Computed values

When O loss from SiOF(OH)⁺ to give SiF(OH)⁺ in the gas phase is calculated with ωB97M-V//ωB97X-D3(BJ) (remark: not checked against measurements), the ΔE_diss(0 K) is 4.36 eV.

We ran ωB97M-V//ωB97X-D3(BJ) on the gas-phase dissociation Ta(GeH3)Cl4⁺ (rearranged) → TaCl4⁺ + GeH3 (remark: not checked against measurements) and found that its ΔE_diss(0 K) is 0.97 eV.

When the gas-phase dissociation Hf(NMe2)3(NEtMe)⁻ → Hf(NMe2)3⁻ + NEtMe is calculated with ωB97M-V//ωB97X-D3(BJ) (remark: not checked against measurements; the ion is at best metastable), the ΔE_diss(0 K) is 3.33 eV.

We ran ωB97M-V//ωB97X-D3(BJ) on the gas-phase dissociation SeF5⁻ → SeF4⁻ + F (remark: not checked against measurements) and found that its ΔE_diss(0 K) is 4.15 eV.

We ran ωB97M-V//ωB97X-D3(BJ) on the gas-phase reaction BFBr2⁻ → BBr2⁻ + F (remark: not checked against measurements) and found that its ΔE_diss(0 K) is 5.82 eV.

We ran ωB97M-V//ωB97X-D3(BJ) on the gas-phase dissociation CF3CH2⁺ (rearranged) → CF3CH⁺ (rearranged) + H (parent molecule: 2,2,2-trifluoroethyl radical) (remark: not checked against measurements) and found that its ΔE_diss(0 K) is 3.43 eV.

When VH3⁻(g) → VH2(g) + H⁻(g) is calculated with ωB97M-V//ωB97X-D3(BJ) (remark: not checked against measurements), the ΔE_diss(0 K) is 2.97 eV.

When SH neutral loss (Sn(SH)3⁻ → Sn(SH)2⁻, gas phase) is calculated with ωB97M-V//ωB97X-D3(BJ) (remark: not checked against measurements), the ΔE_diss(0 K) is 3.23 eV.